{"formula": "gaseous Sb(vinyl)Cl2", "case": "name: dichloro(vinyl)antimony", "xc": "G0W0@ωB97X-D3(BJ)//ωB97X-D3(BJ)", "remark": "not checked against measurements", "E_B of occupied level 8 (numbered from the HOMO, degenerate levels grouped) [eV]": 14.9, "E_B of occupied level 9 (numbered from the HOMO, degenerate levels grouped) [eV]": 16.3, "E_B of occupied level 10 (numbered from the HOMO, degenerate levels grouped) [eV]": 18.0, "E_B of occupied level 11 (numbered from the HOMO, degenerate levels grouped) [eV]": 19.8, "E_B of occupied level 12 (numbered from the HOMO, degenerate levels grouped) [eV]": 24.6, "E_B of occupied level 13 (numbered from the HOMO, degenerate levels grouped) [eV]": 24.8}
{"formula": "gaseous InH2Br", "case": "name: bromodihydridoindium", "xc": "G0W0@ωB97X-D3(BJ)//ωB97X-D3(BJ)", "remark": "not checked against measurements", "E_B of occupied level 8 (numbered from the HOMO, degenerate levels grouped) [eV]": 25.4}
{"formula": "gaseous ZnEt(NHtBu)", "case": "name: (tert-butylamido)(ethyl)zinc", "xc": "G0W0@ωB97X-D3(BJ)//ωB97X-D3(BJ)", "remark": "not checked against measurements", "E_B of occupied level 8 (numbered from the HOMO, degenerate levels grouped) [eV]": 12.9, "E_B of occupied level 9 (numbered from the HOMO, degenerate levels grouped) [eV]": 13.0, "E_B of occupied level 10 (numbered from the HOMO, degenerate levels grouped) [eV]": 13.7, "E_B of occupied level 11 (numbered from the HOMO, degenerate levels grouped) [eV]": 14.0, "E_B of occupied level 12 (numbered from the HOMO, degenerate levels grouped) [eV]": 14.3, "E_B of occupied level 13 (numbered from the HOMO, degenerate levels grouped) [eV]": 14.8}
{"formula": "gaseous PCl3", "case": "name: phosphorus trichloride", "xc": "G0W0@ωB97X-D3(BJ)//ωB97X-D3(BJ)", "remark": "not checked against measurements", "E_B of occupied level 8 (numbered from the HOMO, degenerate levels grouped) [eV]": 25.7, "E_B of occupied level 9 (numbered from the HOMO, degenerate levels grouped) [eV]": 27.6}